DFT results

Crystal	Space group	Case	Method	Remark	Change in work of separation per Ni solute atom vs. the undoped crystal, without surface relaxation [eV]	Critical stress σ$_{c}$ for rigid cleavage, estimated at the r²SCAN peak-stress opening [GPa]	Peak traction change Δσ$_{max}$/σ$_{max}$,0 relative to the pure crystal (estimated at the r²SCAN peak opening) [%]
molybdenum disilicide (MoSi$_{2}$)	I4/mmm	cleavage along a (001) plane doped with Ni at Mo sites, C11b structure, 2.44 Ni per nm² or 1 per 4 primitive cells of the plane, neutral cell, cut between atomic planes 1.33 Å apart, with Si outermost on both sides	RPBE on rescaled r2SCAN geometries	not checked against measurements	-1.55	28.8	-10.6